Simulation summary

PBE+D3(BJ) gives ZnSe (space group P6222) a Debye temperature from elastic wave velocities of 291.8 K. In the lab, ZnSe (F-43m) shows a Debye temperature of 270 K (calorimetric, T to 0 limit, from fit to heat capacity data). DFT (r2SCAN) predicts that PtSi (space group Pmmn, #59) (lattice parameters set to NiSi values) has a Debye temperature from elastic wave velocities of 468.1 K. GFN1-xTB (tight binding) gives InGa3Al2P6 (space group Pm) a Debye temperature from elastic wave velocities of 379.0 K. PW91 predicts that ordered MgS0.5Se0.5 (space group R3m, #160) has a Debye temperature from elastic wave velocities of 294.5 K.